Simulation summary

With TM, we obtain for a Mo dopant on a Hf site (Mo(Hf)) (site 2 of 3) in trigonal Ti3Hf3C2N4 [P3m1] (1 in every 12 substituted) a density of states within about 0.4 eV of the Fermi level of 0.301 states/eV per atom.
With r²SCAN+rVV10, we obtain for cubic AlNi4U [F-43m] a density of states within about 0.4 eV of the Fermi level of 1.478 states/eV per atom.
Calculations on a Ta dopant on a vanadium site (Ta(V)) in trigonal VHf2N3 [P-3m1] (1 in every 4 substituted) with HSE06 (remark: doubtful) yield a density of states within about 0.4 eV of the Fermi level of 0.301 states/eV per atom.
With r²SCAN+D3(BJ)-ATM, we obtain for tetragonal VMg4O5 [I4/m] (remark: not the ground state) an electron effective mass of 0.37 m_e.